First-principles data

* copper (Cu) (Fm$\bar{3}$m), interstitial B paired with interstitial N, supercell of 108 sites, d(B–N) = 4.35 Å, no host neighbors in common, CN(B–Cu) = 6, CN(N–Cu) = 6: DFT (r2SCAN) (remark: not checked against measurements; the lone B has another site of nearly the same energy; may not be converged with the k-mesh) E$_{bind}$ (> 0 attractive, < 0 repulsive) 0.030 eV